Simulation summary

Task: estimate the r2SCAN ΔSCF on r2SCAN+rVV10 geometries result for a Hf atom (in C12H14Hf; bonded to 10 C, and to 2 O of the surface) of the adsorbed product of the step O-H* + O-Hf(MeCp)2(OMe)* → (O)2Hf(MeCp)2* + MeOH (earlier: Hf(MeCp)2Me(OMe) binds at O-H and loses Me as CH4) on hydroxylated monoclinic HfO2(-111), with 2.3 terminal OH and 2.3 bridging OH per nm² (coverage 0.76 per nm²) (remark: not checked against measurements; the product may have lower forms; less sure for a transition metal in a compound).
Answer: core-level Hf 4f7/2 binding-energy shift (relative to Hf bonded to O and 11 C in gaseous Hf(MeCp)2Me(OMe)) 0.45 eV, initial-state part of the Hf 4f7/2 shift (relative to Hf bonded to O and 11 C in gaseous Hf(MeCp)2Me(OMe)) 1.39 eV and final-state (screening) part of the Hf 4f7/2 shift (relative to Hf bonded to O and 11 C in gaseous Hf(MeCp)2Me(OMe)) -0.94 eV